Calculated properties

Formula  Symmetry  Theory  Result
Ti3IrPdIn3  P-6  r²SCAN  magnetic polarization J 0.007 T; spin polarization ratio at the Fermi level -9 %
SrCaNp2O8  C2/m, No. 12  r²SCAN+U  principal component of the electric field gradient at the strontium site -4.29 ×10²¹ V/m²; asymmetry parameter of the electric field gradient at Sr 0.67; absolute value of eQV_zz/h at the strontium nucleus 31.6 MHz; highest-frequency Sr NQR line 5.08 MHz; principal component of the electric field gradient at the calcium site -2.53 ×10²¹ V/m²; asymmetry parameter of the electric field gradient at Ca 0.42
Zr3O3N2  Cm, No. 8  HSE06  computed bandgap energy 3.9 eV
HfZn2Ga5  C2/m, No. 12  r²SCAN  Bader volume averaged over Hf sites 14.8 Å^3; Bader volume averaged over Zn sites 15.8 Å^3; Bader volume averaged over Ga sites 17.5 Å^3
SrAu2GaGe  P4/nmm, No. 129  r²SCAN  DOS at the Fermi level 0.41 per eV per atom
Cs3KCr2O8  P-3m1, No. 164  HSE06  computed bandgap energy 4.5 eV
RbNpI2Br6  P-1  r²SCAN+rVV10  average Bader charge of Rb 0.87 e; average Bader charge of Np 2.14 e; average Bader charge of I -0.03 e; average Bader charge of Br -0.49 e
CaPd5Si3  Pnma, No. 62  r²SCAN  average volume per atom 16 Å^3/atom